α-cristobalite SiO2(101) with a single-silanol density of 4.9 nm⁻², band of the bend of OH bonded to Si (mixed with the Si-O stretch of OH bonded to Si; motion of the slab's own bonds; the lower in wavenumber of 2 such; one mode per cell) at the reacting site before the step O-SiMe3* + BCl3 → O-BCl2* + SiMe3Cl (earlier: SiMe3(NMe2) binds at O-H and loses NMe2 as HNMe2), supercell cross-section 1.6 nm² by r2SCAN+rVV10 (remark: not checked against measurements) -> per-cell infrared absorption intensity for light polarized normal to the surface 0.8 km/mol
otherwise H-saturated Si(111) surface, band of the antisymmetric deformation of BH3 bonded to Si (the lower in wavenumber of 2 such; one mode per cell) at the reacting site after the step B2H6(g) → BH3* + BH3(g) (at two neighbouring top atoms (bare Si and bare Si)), supercell cross-section 1.2 nm² by rev-vdW-DF2 (remark: not checked against measurements; the product may have lower forms) -> per-cell infrared absorption intensity for light polarized normal to the surface 4.0 km/mol
β-Si3N4(0001) with 6.0 NH2 and 6.0 NH per nm², band of the wag of NH2 bonded to Hf and Si (the 3rd highest in wavenumber of 3 such; one mode per cell) at the reacting site before the step N-HfCl3* + N2H4 → N-HfCl2(NHNH2)* + HCl (earlier: HfCl4 binds at N-H and loses Cl as HCl), 1.5 nm² cell by r2SCAN+rVV10 (remark: not checked against measurements; less sure, as it couples to atoms that were held) -> per-cell infrared absorption intensity for light polarized normal to the surface 13 km/mol
OH-terminated amorphous InGaZnO4 (6.9 OH nm⁻²), band of the O-C stretch of CH bonded to two C and O (mixed with the C-C stretch of CH3 bonded to C; one mode per cell) at the reacting site after the step O-AlMe(OiPr)* + H2O → O-Al(OH)(OiPr)* + CH4 (earlier: AlMe2(OiPr) monomer binds at O-H and loses Me as CH4), supercell cross-section 1.2 nm² by rev-vdW-DF2 (remark: not checked against measurements; one small patch, and a learned potential made the glass; the product may have lower forms) -> per-cell infrared absorption intensity for light polarized normal to the surface 22 km/mol
hydroxylated monoclinic HfO2(-111), with 2.3 terminal OH and 2.3 bridging OH per nm², band of the bend of OH bonded to two Hf (mixed with the skeletal bend at Mo bonded to five F and two O; symmetric Mo-F stretch of F bonded to Hf and Mo; the lower in wavenumber of 2 such; one mode per cell) at the reacting site before the step O-MoF5* + H2O → O-MoF4(OH)* + HF (earlier: MoF6 binds at O-H and loses F as HF), 1.3 nm² cell by rev-vdW-DF2 (remark: not checked against measurements; other bonds also changed, which the equation doesn't show; less sure, as it couples to atoms that were held) -> per-cell infrared absorption intensity for light polarized normal to the surface 1.6 km/mol